{"formula": "Au2BaBi2", "sg": "P2_1/m, monoclinic", "xc": "PBEsol", "average Bi-site bond length (first coordination sphere) [Å]": 2.898}
{"formula": "Au6Bi3Te2Se", "sg": "Cm", "xc": "PBEsol", "average Bi-site bond length (first coordination sphere) [Å]": 2.975}